Calculated properties

Formula	Symmetry	Case	Theory	Remark	Isotropic hyperfine parameter a(¹¹¹Cd) [MHz]	b(¹¹¹Cd) [A∥ = a + 2b] [MHz]
diamond-cubic Ge	-	cadmium substitutional, at the measured lattice, charge -1, spin 1/2, about Cs symmetry, nucleus: Cd with 4 Ge at 2.51 to 2.58 Å, part of the defect, 2.58 Å from the atom with the most spin	DD-PBE0 on HSE06 geometries	probably depends on the cell's size; sensitive to the k-mesh; rough, as it's sensitive to the k-mesh; the isotropic part lacks core polarization	49.5	-38.6
alpha-GaN	-	aluminum at the gallium position paired with cadmium at the gallium position, charge 0, spin 1/2, about Cs symmetry, nucleus: Cd with 4 N at 2.14 to 2.26 Å, part of the defect, 2.26 Å from the atom with the most spin	HSE06	the isotropic part lacks core polarization	419	-48.2
bixbyite In2O3	Ia-3	Cd on In's site, charge 0, spin 1/2, on the In site with 6 O at a mean 2.19 Å, about C2 symmetry, nucleus: Cd with 6 O at 2.14 to 2.35 Å, part of the defect, 2.14 Å from the atom with the most spin	DD-PBE0 on HSE06 geometries	the isotropic part lacks core polarization	619	51.4